Calculated properties

Q: What does PBE give for Si_In (site 3 of 3) in In₅P₃Bi₂ in I-4m2, tetragonal (20% Si doping)?
A: The density of states within about 0.4 eV of the Fermi level is 0.141 states/eV per atom.

Q: What does SevenNet-0 (machine-learned potential) give for Mn₂SbBi in P-6m2, hexagonal?
A: The bulk modulus is 50 GPa.